DFT results

compound & symmetry & system & functional & remark & result \\
\hline
SrNi2F6 & P-31m & Pt substituting for Ni, 1 in 6 & HLE17 & - & total spin moment per cell 12 μB; largest on-site spin moment 1.716 μB \\
Pb5SSe2Te2 & I4mm & (110) surface, 8.8 Å film & r2SCAN meta-GGA & - & EA 3.64 eV \\
Ta$_{3}$Zn$_{2}$N & P4$_{1}$32, no. 213 & niobium-for-tantalum substitution, 1 in 12 & HSE06 hybrid DFT & doubtful: it includes the strain energy of another functional's geometry & substitutional energy -0.16 eV \\
In$_{4}$AlP$_{4}$Sb & Imm2, no. 44 & - & HSE06 hybrid DFT & - & mean atomic volume 26.2 A^3/atom \\
Sr$_{2}$PtNSb & P4/mmm, no. 123 & yttrium-for-strontium substitution, 1 in 12 & mBEEF & - & DOS within ~0.4 eV of E$_{F}$ 0.299 states/eV per atom \\
TaMo$_{3}$S$_{4}$Te$_{4}$ & Pm, no. 6 & iodine-for-tellurium substitution (site 3 of 4), 1 in 8 & rVV10 & - & substitutional energy -0.54 eV \\
Li$_{2}$HCl & R$\bar{3}$m, no. 166 & - & r2SCAN meta-GGA & - & unit-cell parameter a 3.348 Å; cell length c 16.03 Å; calculated density 1.611 g/cc; average nearest-neighbor distance ⟨d$_{NN}$⟩ 2.307 Å; minimum interatomic distance 2.260 Å \\
Sc$_{8}$P$_{3}$S$_{4}$ & C2/m, no. 12 & neutral scandium-site vacancy (next to 3 P and 3 S), 30-atom cell, from the pure elements & OFR2 & doubtful: it includes the strain energy of another functional's geometry & defect formation enthalpy ΔH$_{f}$ 3.03 eV \\
Zr$_{6}$MnInBi & P$\bar{6}$, no. 174 & - & DFT-LDA & doubtful: it includes the strain energy of another functional's geometry & enthalpy of mixing ΔH$_{mix}$ from the P$\bar{6}$2m end members Zr$_{6}$MnIn$_{2}$ and Zr$_{6}$MnBi$_{2}$ 2.464 meV atom⁻¹ \\
MgZr$_{3}$Pd$_{12}$ & P4/mmm, no. 123 & neutral carbon in an interstitial position, 32-atom cell, from the pure elements & GGA-PBEsol & - & defect formation enthalpy ΔH$_{f}$ 2.49 eV \\
Y$_{3}$AuAl$_{3}$Si$_{2}$ & P31m, no. 157 & neutral gold antisite on the yttrium site, 54-atom cell & r2SCAN+SOC & - & DOS within ~0.4 eV of E$_{F}$ 0.422 states/eV per atom \\
Ti$_{2}$InS & R$\bar{3}$m, no. 166 & bromine-for-sulfur substitution, 25% Br & r2SCAN meta-GGA & - & unit-cell parameter a 3.456 Å; cell length c 21.28 Å; ⟨d$_{NN}$⟩ (dopant site, 6-fold coordination) 2.528 Å; volumetric strain based on volume per atom 3.177 % \\